DFT results

r²SCAN+rVV10//rev-vdW-DF2 predicts that AlF$_2$I adsorbate on Al$_3$Ti(110), Al-terminated (remark: the same calculation in rev-vdW-DF2 missed its lab check) has a ΔE$_{ads}$ (negative for stable adsorption) of -2.50 eV and an E$_{form}$ using solid Al and HF, HI and H$_2$ gases as references of -5.98 eV. r²SCAN+rVV10//rev-vdW-DF2 predicts that AlBrCl$_2$ on Al-terminated γ-TiAl(110) (remark: the same calculation in rev-vdW-DF2 missed its lab check; the slab's lower magnetic state isn't used) has a ΔE$_{ads}$ (negative for stable adsorption) of -2.17 eV and an E$_{form}$ using solid Al and HBr, HCl and H$_2$ gases as references of -5.29 eV. r²SCAN+rVV10 gives C₅H₅N on bare Ta(110) (coverage 0.81 × 10¹⁴ cm⁻², molecular state) (remark: this method missed its lab check) a binding energy to the surface (negative if bound) of -4.03 eV. r²SCAN+rVV10 predicts that SO$_2$ on fluorinated monoclinic HfO$_2$($\bar{1}$11) with 18.3 F/nm² (coverage 0.76 × 10¹⁴ cm⁻², molecular state) (remark: not checked against measurements; the surface is metastable, as it has a lower form; a bond of the surface opens) has a binding energy to the surface (negative if bound) of -0.72 eV. vdW-DF2 predicts that (2,4-dimethylpentadienyl)(ethylcyclopentadienyl)ruthenium adsorbed on W(110), with half a layer of O in threefold hollows (2×1) (coverage 0.88 per nm², intact) (remark: not checked against measurements) has a binding energy to the surface (negative if bound) of -0.89 eV. vdW-DF2 predicts that PhSH adsorbed on bare Ru(0001) (coverage 0.99 per nm², intact) (remark: the same calculation in r2SCAN+rVV10 missed its lab check; at best metastable, as a reacted form is lower in r2SCAN+rVV10) has a binding energy to the surface (negative if bound) of -1.02 eV. HSE06-D3//r²SCAN+rVV10 gives NH$_3$ on the bare In$_2$O$_3$(111) surface, bixbyite structure (coverage 0.56 × 10¹⁴ cm⁻², molecular state) a binding energy to the surface (negative if bound) of -1.05 eV. RPBE//rev-vdW-DF2 gives CH$_3$-precovered Mo(110) (3.6 CH$_3$ per nm²) with adsorbed MoO$_2$Cl$_2$ (lateral cell area: 1.12 nm²) (remark: the same calculation in rev-vdW-DF2 missed its lab check on clean surfaces) a ΔE$_{ads}$ (negative for stable adsorption) of -2.45 eV.